First-principles data

gaseous MnCp(CO)(SMe2), name: carbonyl(cyclopentadienyl)(dimethyl sulfide)manganese by ωB97M-V//ωB97X-D3(BJ) -> multiplicity of the most stable spin state 3
gaseous Ru(NH2NH)Cl3 by ωB97M-V//ωB97X-D3(BJ) -> lowest-energy spin multiplicity 3
gaseous Ni(SiHCl2)(dmap), dmap: 1-dimethylamino-2-propoxide by ωB97M-V//ωB97X-D3(BJ) (remark: a ground state's spin is unsure) -> lowest-energy spin multiplicity 3
gaseous VPhCl3⁻, anion of: trichloro(phenyl)vanadium by ωB97M-V//ωB97X-D3(BJ) -> multiplicity of the most stable spin state 3